Simulation summary

Formula, Symmetry, experiment, Theory, Formation energy per atom [eV/atom]
La2VTe4, P21/m, -, r²SCAN+rVV10, -1.5
YMoSe3, P4/mmm, -, r²SCAN+rVV10, -1.1
PbO2, P42/nmc, PbO2 (P42/mnm): formation enthalpy -276.65 kJ/mol (298 K), r2SCAN meta-GGA, -0.9
Al2RuO6, P42/mnm, -, r2SCAN meta-GGA, -2.2